| compound | symmetry | theory | remark | result |
|---|---|---|---|---|
| monoclinic BiDyRb2Se4 | P2/m, no. 10 | r2SCAN+rVV10 shifted to the HSE06 gap | 4f levels left out | calculated absorption onset relative to the band gap 0.30 eV; energy at which direct absorption first reaches 10 per micrometre 3.19 eV; linear absorption coefficient (direct transitions, 589 nm) 0.00 per μm; ideal solar cell efficiency for a 0.5 μm thick absorber with direct absorption only 8.0 % |
| CaSc2Au3 | P4/mmm | r²SCAN | - | ε1 at 633 nm -4.2; imaginary part of the relative permittivity at 633 nm 6.0 |